compound  symmetry  method  zinc 3d occupation number per atom  mean energy of the filled zinc 3d states measured from the Fermi level [eV]  gallium 4s occupation number per atom  mean energy of the filled gallium 4s states measured from the Fermi level [eV]  gallium 4p occupation number per atom  mean energy of the filled gallium 4p states measured from the Fermi level [eV]
MgZn4Ga5  C2/m  r2SCAN  10  -7.91  1.3  -6.53  2.7  -3.74